Computed values

DFT (r2SCAN) predicts that O 1s core-level photoemission in ordered In1.75Ga0.25O3 [C2/c, monoclinic] (reference: IrO2, in space group 136) has an E_B referred to the valence-band maximum (VBM) of 527.96 eV, a shift in binding energy of -2.04 eV, a ΔBE (initial-state contribution) of -3.37 eV and a final-state contribution to the core-level shift of 1.34 eV.
r2SCAN+U predicts that Mn2FeGaO6 [P1, triclinic] (calculated at 300 K) has a lattice thermal conductivity κ_L of an individual 100 nm crystallite along the a axis of 5.3 W/(m·K), a lattice thermal conductivity along the b axis within a single 100 nm grain of 5.3 W/(m·K) and a lattice thermal conductivity along the c axis within a single 100 nm grain of 5.5 W/(m·K).
r2SCAN+U and HSE06 predicts that BaNiCr2O8 [R-3, rhombohedral] has a low-frequency dielectric constant of 8.7.
r2SCAN+rVV10 gives ordered Ga0.75Al0.25Se [P63mc, hexagonal] (calculated at 600 K) a frequency at which the normalised accumulated lattice thermal conductivity for 100 nm crystallites reaches 50% of 66 cm^-1 and a frequency at which the normalised accumulated lattice thermal conductivity for 100 nm crystallites reaches 90% of 111 cm^-1.
DFT (r2SCAN) predicts that MgNi3Si6 [R-3m, rhombohedral] has a phonon energy at which the cumulative resistivity at 77 K reaches 50% of its total of 18 meV.
DFT (r2SCAN) predicts that Er2SiO4S [Cmce, orthorhombic] (calculated at 300 K) has a lattice thermal conductivity of 3.4 W/(m·K), a lattice thermal conductivity without isotope scattering of 3.4 W/(m·K), a lattice contribution to the thermal conductivity with 100 nm grains of 2.4 W/(m·K), a lattice contribution to the thermal diffusivity of 1.5 mm²/s, an isochoric heat capacity per unit volume of 2.24 MJ/(m³ K) and a heat-capacity-weighted relative anharmonic linewidth (% of phonon frequency) of 2.3.
DFT (r2SCAN) predicts that MgNb3Ru4 [I4/mmm] has a ħω_p of 3.4 eV, a root-mean-square Fermi velocity of 0.41 ×10⁶ m/s, a spin-summed density of states at the Fermi energy of 0.41 per eV per atom, an electron–phonon mass-enhancement parameter λ of 0.66, a transport EPC parameter of 0.71 and a phonon energy ħω where cumulative λ_tr(ω) reaches λ_tr/2 of 16 meV.
r2SCAN+U gives ZnMnFe4O8 [F-43m, cubic] a net magnetization of 1.07 μ_B/atom. In the lab, Mn0.5Zn0.5Fe2O4 (alloy, spinel, Fd-3m) shows a saturation moment per atom of 1 μB.
r2SCAN+rVV10 and r2SCAN gives Li3VO4·8H2O [P1, triclinic] a largest squared electromechanical coupling factor for thickness-shear vibration of 2.3 %, a maximum e_31,f of a clamped film of 0.14 C/m² and a largest energy harvesting figure of merit e_31,f²/ε of 0.41 GPa.
r2SCAN+rVV10 and r2SCAN predicts that CdInPS [R3m] has a mean longitudinal optical phonon energy of 38 meV.
r2SCAN + SOC gives Sc2Te3 [C2/m, monoclinic] (remark: The undoped crystal's own electrons and holes change the coefficient by 10 μV/K or more up to 10¹⁹ per cm³ at 300 K, up to 10²⁰ at 600 K and up to 10²⁰ at 900 K, and the second set's often at heavier doping and lower temperature too. Those values, of which some even have their sign reversed, hang on the overlap, and on giving electrons and holes the same relaxation time. r2SCAN can close a real gap. HSE06 gives these bands a gap of 0.22 eV) an intrinsic carrier concentration at 300 K of 1.7e+19 cm⁻³, an intrinsic carrier concentration at 600 K of 3.8e+19 cm⁻³ and an intrinsic carrier concentration at 900 K of 7e+19 cm⁻³.
r2SCAN+U predicts that Mn2VSbO6 [P21/c] has a √⟨u²⟩ per Cartesian component for Mn at 0 K of 0.045 angstrom, a √⟨u²⟩ per Cartesian component for V at 0 K of 0.037 angstrom, a √⟨u²⟩ per Cartesian component for Sb at 0 K of 0.028 angstrom and a √⟨u²⟩ per Cartesian component for O at 0 K of 0.056 angstrom.